DFT results

| Crystal | Case | Functional | Remark | Result |
|---|---|---|---|---|
| slab model of the orthorhombic Pca21 ZrO$_2$ (111) surface (free-standing, 6 cation layers) | polar axis c, with 1 × (OH⁻ added on the positive face and H⁺ added on the negative face), doped with 1 La for Zr and 1 interstitial H per 46 Å² cell, dopants in the outermost cation layer at the polarization's negative face | r2SCAN+rVV10 | not checked against measurements | dopant formation energy with H$_2$O and hexagonal La$_2$O$_3$ as sources and monoclinic ZrO$_2$ as sink -1.772 eV per La |
| slab model of the orthorhombic Pca21 HfO$_2$ (010) surface (free-standing, 6 cation layers) | polar axis c, 2×1 cell, bare, doped with 2 La for Hf and 1 O vacancy per 53 Å² cell, dopants in the second cation layer at the face with the higher vacuum level before doping | one-shot HSE06 on r2SCAN+rVV10 orbitals and geometries | not checked against measurements | ΔE$_{sol}$(La) (hex. La$_2$O$_3$ in, monoclinic HfO$_2$ out) -0.587 eV per La |
| a free-standing (111) film of 6 cation layers cut from monoclinic (P21/c) Hf0.5Zr0.5O2 | Hf and Zr in alternate planes, bare, doped with 1 La for Hf and 1 interstitial H per 49 Å² cell, dopants in the outermost cation layer | r2SCAN on r2SCAN+rVV10 geometries | not checked against measurements | dopant formation energy with H$_2$O and hexagonal La$_2$O$_3$ as sources and monoclinic HfO$_2$ as sink -1.883 eV per La; change in vacuum-level offset upon doping (face nearer the dopants minus far face) -0.98 eV |
| a free-standing (0001) film of 7 cation layers cut from wurtzite (P63mc) AlN | 2×2 cell, with 3 × (OH⁻ added on the positive face and H⁺ added on the negative face), doped with 1 La for Al per 33 Å² cell, dopants in the middle layers | one-shot HSE06 on r2SCAN+rVV10 orbitals and geometries | not checked against measurements | solution energy (taking up rock-salt LaN and giving off wurtzite AlN) 3.742 eV per La |